DFT results

crystal  symmetry  functional  result
triclinic CsTlOs2O8  P-1, no. 2  r²SCAN+rVV10  E_coh 4.79 eV per atom; volumetric mass density 7.07 g/cm^3
In3(BF4)2  R-3m  r2SCAN  ε_1 at 633 nm 2.8; dielectric loss factor ε″ at 633 nm wavelength 3.3
Na2HAsO4  P21  r2SCAN  hole effective mass along [010] 4.3 mₑ; m_h at 2° to [100] 9.6 mₑ; hole effective mass at 2 degrees from the direction perpendicular to the ab plane 29 mₑ
VCoNiAl  F-43m  r2SCAN  volume 12 Å³/atom
EuPtAl2Ge  I4mm  r2SCAN  average Bader volume per Eu atom 19.2 Å3; average Bader volume per Pt atom 34.3 Å3; average Bader volume per Al atom 8.4 Å3; average Bader volume per Ge atom 27.4 Å3
orthorhombic Rh5SnB2  Immm, no. 71  r2SCAN  B 2p electron count per atom (filled states) 2.3; barycentre of the filled part of the B 2p band referenced to the Fermi energy -4.59 eV
hexagonal MnSn  P6/mmm, no. 191  r2SCAN  ħω_p 2.43 eV; root-mean-square Fermi velocity 3.27 ×10⁵ m/s; ρ_0 × λ 30.4 ×10⁻¹⁶ Ω m²; lowest Drude plasma frequency 2.19 eV; ω_p,max 2.86 eV; ρλ product along the best axis 25.8 ×10⁻¹⁶ Ω m²
rhombohedral Ca3Rh2Zn  R-3c, no. 167  r2SCAN  reflectance at 450 nm 46 %; reflectance at 550 nm 50 %; reflectance at 633 nm 51 %; reflectance at 650 nm 51 %
tetragonal RhPtGaAl  P4mm, no. 99  r2SCAN  bare Drude plasma energy 6.20 eV; lowest of the three principal unscreened plasma energies 4.10 eV; lowest bulk plasmon energy 19.68 eV; Q_LSP (−ε′/ε″) at 633 nm 0.48; total solar absorptance of an opaque surface 38 %; daylight transmittance of a 10 nm film 44 %
monoclinic Mg4Ni2Ga3  C2/m, no. 12  r2SCAN  volume 17 Å³/atom
LaRuGa  P4/nmm  r2SCAN  L* value 78; a* (CIELAB colour) -2; yellowness (b*) 5; C*_ab 5
tetragonal MnFeZn2  I4/mmm, no. 139  r2SCAN  modulus of rigidity 62.7 GPa; E 159 GPa; Poisson coefficient 0.27; volumetric mass density 7.66 g/cm^3; bulk modulus 115 GPa; universal anisotropy factor A_U 1.6
Sc4AgInAl2  R-3m  r2SCAN  EFG V_zz (Al) 0.22 ×10²¹ V/m²; Al quadrupolar asymmetry parameter η_Q 0.00; magnitude of the Al quadrupole coupling constant 0.790 MHz; Al NQR frequency ν_NQR (highest line) 0.237 MHz
orthorhombic Ni3Pt3Al2  Pmmm, no. 47  r2SCAN  unsigned on-site spin magnetic moment (Ni, w/ SOC) 0.55 μ_B; total spin mag. moment incl. SO coupling 1.71 μB per formula unit
orthorhombic MnInAlS4  Imma, no. 74  r2SCAN  energy above the hull (EAH) 51 meV atom⁻¹; E_coh 4.02 eV per atom; volumetric mass density 3.79 g/cm^3
triclinic NaLi2PuCl8  P-1, no. 2  HSE06  theoretical minimum direct band gap 1.29 eV
tetragonal CaHf4Pd5  P4/mmm, no. 123  r2SCAN  volume-normalised absorption cross-section of a small spherical particle in water over 400–700 nm 32 μm²/μm³; volume-normalised absorption cross-section of a small spherical particle in water over 700–1350 nm 5.2 μm²/μm³
La4FeIn  Immm  r2SCAN  formation enthalpy -0.2 eV per atom
orthorhombic YAlS3  Ama2, no. 40  r²SCAN+rVV10  dE_g/dP -200 meV/GPa; theoretical band-gap deformation potential dE_g/d ln V 4.12 eV; theoretical volume deformation potential of the minimum direct band gap 4.27 eV; bulk modulus 20.6 GPa
tetragonal Hf4Fe4Si7  I4/mmm, no. 139  r2SCAN  unsigned on-site spin magnetic moment (Fe, w/ SOC) 1.64 μ_B
Y4PtTe2Se  P2/m  r²SCAN+rVV10  average Y Bader charge 1.74 e; average Pt Bader charge -2.53 e; average Te Bader charge -1.43 e; average Se Bader charge -1.57 e
orthorhombic Ca2Cu5Zn5  Pmmm, no. 47  r2SCAN  N(E_F) 0.40 per eV per atom
monoclinic Sr2PdIrO6  C2/m, no. 12  r2SCAN  second-order elastic constant C46 5.2 GPa
orthorhombic LaSn  Cmcm, no. 63  r2SCAN  second-order elastic constant C44 17.9 GPa; second-order elastic constant C55 65.0 GPa; second-order elastic constant C66 29.0 GPa
monoclinic Na3LaTi2Nb2O12  C2, no. 5  r²SCAN with spin–orbit coupling  magnitude of the valence-band spin splitting 2 meV; conduction-band spin splitting Δ_c 0.00 meV
MnTi6S12  C2/m  r2SCAN  average Mn Bader charge 1.29 e; average Ti Bader charge 1.81 e; average S Bader charge -1.02 e
monoclinic Sr3Be2O5  P21/c, no. 14  GW (G0W0 from r²SCAN)  theoretical minimum direct band gap 6.54 eV; quasi-particle pole strength at the valence band top 0.78; QP weight at the CBM 0.86; theoretical electronic band gap E_g with SOC included 6.45 eV; theoretical E_g^dir (with SOC) 6.53 eV
orthorhombic NbMnCoIr  Pmmm, no. 47  r2SCAN  mean imaginary dielectric constant ε₂ due to interband transitions at wavelengths of 800 to 2500 nm 24
cubic Li3Pb  Fm-3m, no. 225  r2SCAN  formation enthalpy -0.4 eV per atom
MgSbF6  R-3  r²SCAN shifted to the HSE06 gap  theoretical energy difference ΔE (absorption onset minus band gap) 0.41 eV; direct optical absorption onset E_onset at 10 μm⁻¹ 1.70 eV; absorption coefficient at 589 nm from direct transitions 0.20 per μm; ideal solar cell efficiency η (thickness L = 0.5 μm, direct absorption) 8.4 %
monoclinic C12H20N2OSi  P21, no. 4  r²SCAN+rVV10  electron effective mass along a 13 mₑ; m_e*[010] 14 mₑ
orthorhombic Ba5SrPd  Immm, no. 71  r2SCAN  magnetisation μ_0M 0.00 T; spin polarization ratio at the Fermi level 37 %